Computed values

Q: What does PBE+D3(BJ) give for a sheet of WSSe (space group P3m1) (2 layers)?
A: The mh* (harmonic average over directions) is 0.724 m0.

Q: What does vdW-DF-cx give for the (1 0 0) facet of NbTaCTe (space group Imm2, no. 44) (film thickness 6.4 Å)?
A: The average DOS within approximately ±0.2 eV of the Fermi level is 0.527 states/eV per atom.

Q: What does DFT (PBE) give for cobalt antimony sulfide (CoSbS) (space group P2₁3, no. 198)?
A: The lattice parameter a is 5.844 Å, the density is 7.082 g/cc, the ⟨dNN⟩ is 2.395 Å and the minimum nearest-neighbour distance is 2.329 Å.
As measured, it has a = 5.844 Å (ullmannite type, high-pressure modification, 298 K) and a density of 7.08 g/cm³ (ullmannite type, high-pressure modification, 298 K, X-ray density).

Q: What does PBE+D3(BJ) give for a nanosheet of WNbS₄ (space group Cm, no. 8) (thickness 1 layer)?
A: The work function is 5.87 eV.

Q: What does vdW-DF2 give for a nanosheet of 2H-tungsten disulphide (space group P6₃/mmc, no. 194) (layer count 2)?
A: The cleavage energy is 0.33 J/m^2.

Q: What does r2SCAN meta-GGA give for aluminum (Al) (space group I4/mmm, no. 139)?
A: The average DOS within approximately ±0.4 eV of the Fermi level is 0.353 states/eV per atom.

Task: estimate the SevenNet-0 (machine-learned potential) result for Ba2WTeO8 (space group I-4).
Answer: bulk modulus K 54 GPa

Task: estimate the r2SCAN meta-GGA result for NbTaC₂ (space group C2/m, no. 12).
Answer: average DOS within approximately ±0.2 eV of the Fermi level 0.332 states/eV per atom

Task: estimate the DFT (PBEsol) result for a neutral Zr vacancy in ZrTi3N4 (space group Pm-3m) (32-atom cell, from the pure elements).
Answer: formation enthalpy 3.97 eV

Q: What does r2SCAN meta-GGA give for Zr_Ti in tetragonal zinc orthotitanate (1 out of 4)?
A: The lattice parameter a is 6.060 Å, the unit cell dimension c is 8.458 Å, the ⟨dNN⟩ (dopant site, 6-fold coordination) is 2.093 Å and the volumetric strain based on volume per atom is 2.369 %.

Q: What does DFT (PBEsol) give for a nanosheet of platinum(IV) sulfide (PtS₂) (space group P-3m1, no. 164) (layer count 2)?
A: The ionisation energy is 5.35 eV.

Task: estimate the DFT (PBEsol) result for a nanosheet of GaInTe₂.
Answer: ionisation energy 5.38 eV

Task: estimate the PW91 result for AlBAs₂ (space group P-4m2, no. 115).
Answer: calculated bandgap 0.68 eV

Q: What does PBE+D2 give for a nanosheet of MoTiSe₄ (space group Pmma, no. 51) (layer count 2)?
A: The work function is 5.54 eV.

Task: estimate the rev-vdW-DF2 result for a nanosheet of TiMnSe₃ (space group R3m, no. 160) (layer count 2) (remark: not the ground state; doubtful).
Answer: work function 5.17 eV

Q: What does DFT (PBEsol) give for Sn substituting for In in Sr2Pd2In (space group P-1) (1 in 6)?
A: The average DOS within approximately ±0.4 eV of the Fermi level is 0.468 states/eV per atom.

Q: What does DFT (PBE) give for the (1 0 0) facet of Mo₃W₂ (space group C2/m, no. 12) (film thickness 12.8 Å)?
A: The average DOS within approximately ±0.2 eV of the Fermi level is 0.742 states/eV per atom.

Task: estimate the HSE06 hybrid DFT result for NbTaN₂ (space group Pc, no. 7).
Answer: calculated bandgap 0.95 eV

Task: estimate the PET-OMAD-S (machine-learned potential) result for AlGa₃N₄ (space group P3m1, no. 156).
Answer: ΔEf -0.83 eV atom⁻¹

Task: estimate the DFT-LDA result for a sheet of ZrSnS2Se2 (space group Pm) (2 layers).
Answer: average DOS within approximately ±0.2 eV of the Fermi level 0.191 states/eV per atom

Q: What does DFT (PBE) give for the (11-20) facet of Cd₃SSeTe (space group P3m1, no. 156) (film thickness 8.8 Å)?
A: The ⟨dNN⟩ is 2.608 Å, the separation of the film's two opposite outermost atomic planes is 7.650 Å and the minimum nearest-neighbour distance is 2.502 Å.

Task: estimate the r²SCAN+rVV10 result for the (1 0 0) facet of PtCoGeSi (space group Pmn2₁, no. 31) (film thickness 8.7 Å).
Answer: average DOS within approximately ±0.2 eV of the Fermi level 0.519 states/eV per atom

Q: What does DFT-LDA give for In substituting for Co in FeCoC2O6 (space group R-3) (1 in 4)?
A: The total spin magnetic moment of the cell is 24 μB and the max. atomic spin moment ms is 3.536 μB.

Task: estimate the RPBE result for Ga₇Pt₃ (space group Im-3m, no. 229).
Answer: average DOS within approximately ±0.4 eV of the Fermi level 0.221 states/eV per atom

Task: estimate the PBE+D3(BJ) result for a nanosheet of HfSeTe (space group P3m1, no. 156) (layer count 3).
Answer: cleavage energy 0.48 J/m^2

Task: estimate the HSE06@PBE result for the (11-20) facet of CdPbS₂ (space group R-3m, no. 166) (film thickness 6.0 Å).
Answer: ionisation energy 5.05 eV

Q: What does DFT (PBEsol) give for Ag₂LaLi (space group P4/mmm, no. 123)?
A: The cell volume per atom is 22.3 Å^3/atom.

Task: estimate the DFT (PBEsol) result for the (10-10) facet of cobalt aluminide (CoAl) (space group R-3m, no. 166) (film thickness 5.4 Å).
Answer: average DOS within approximately ±0.2 eV of the Fermi level 0.911 states/eV per atom, spin polarisation in the vicinity of the Fermi level -27.75 % and max. atomic spin moment ms 1.358 μB

Task: estimate the DFT (PBEsol) result for the (0 1 0) facet of Cu₅Ni (space group C2/m, no. 12) (film thickness 7.5 Å).
Answer: work function 4.49 eV

Task: estimate the PBE+D3(BJ) result for Sn₄S₆TeSe (space group Pm, no. 6).
Answer: ΔEf -0.44 eV atom⁻¹

Task: estimate the r2SCAN meta-GGA result for C_N (site 2 of 3) in NbTi₅N₆ (space group P-3m1, no. 164) (16.7% C-doped).
Answer: lattice parameter a 3.028 Å, unit cell dimension c 14.87 Å, ⟨dNN⟩ (dopant site, 6-fold coordination) 2.145 Å and volumetric strain based on volume per atom 1.122 %

Q: What does DFT (PBE) give for Al₂Ga₄P₃Sb₂As (space group Cm, no. 8)?
A: The mean As–neighbor distance (4 nearest neighbors) is 2.482 Å and the mean Sb–neighbor distance (4 nearest neighbors) is 2.635 Å.